Formula; Symmetry; Theory; Result
IrCu₂O₅; C2/c; r2SCAN; "Cu 3d orbital occupancy per atom 9.1; occupied Cu 3d band center relative to the Fermi level -3.00 eV; Ir 5d orbital occupancy per atom 6.4; occupied Ir 5d band center relative to the Fermi level -4.35 eV; O 2p orbital occupancy per atom 4.9; occupied O 2p band center relative to the Fermi level -4.33 eV"
Cu₂K₂SeS; Amm2; r2SCAN+rVV10; "S 3p orbital occupancy per atom 5.1; band center ε_3p − E_VBM of occupied S states -2.84 eV"
SnIr₄SrP₂; P4/mmm; r2SCAN; "P 3p orbital occupancy per atom 3.6; occupied P 3p band center relative to the Fermi level -5.16 eV"
C₇H₉ClN₄O₂; P1̄; r2SCAN+rVV10; "N 2p orbital occupancy per atom 3.0; band center ε_2p − E_VBM of occupied N states -4.85 eV; Cl 3p orbital occupancy per atom 5.0; band center ε_3p − E_VBM of occupied Cl states -3.39 eV"
ZnCa₃Ba; P2₁/m; r2SCAN; "Ba 5p orbital occupancy per atom 6.0; occupied Ba 5p band center relative to the Fermi level -14.63 eV; Zn 3d orbital occupancy per atom 10; occupied Zn 3d band center relative to the Fermi level -7.36 eV"
ordered CaIn₀.₂Ga₀.₈; P4/mmm; r2SCAN; "Ga 4p orbital occupancy per atom 2.7; occupied Ga 4p band center relative to the Fermi level -1.47 eV"
Ag₄Mg₃La; R3̄m; r2SCAN; "La 5d orbital occupancy per atom 2.4; occupied La 5d band center relative to the Fermi level -1.58 eV; La 4f orbital occupancy per atom 0.1; occupied La 4f band center relative to the Fermi level -1.72 eV; Ag 4d orbital occupancy per atom 9.8; occupied Ag 4d band center relative to the Fermi level -5.23 eV"
δ-Er2S3; P21/m; r2SCAN; "Er 5d orbital occupancy per atom 1.8; S 3p orbital occupancy per atom 4.7; band center ε_3p − E_VBM of occupied S states -2.23 eV"